a rhombohedral HfO2 (111) slab model (space group R3, No. 146, 3 cation layers, no substrate) (bare slab, face polarity assigned from the unrelaxed cut, indices in the 5.1 × 5.1 × 5.1 Å basis) was studied in PBEsol on r2SCAN+rVV10 geometries (remark: not checked against measurements), where its energy of the parent bulk crystal relative to the bulk monoclinic (P21/c) phase equals 192.5 meV per cation.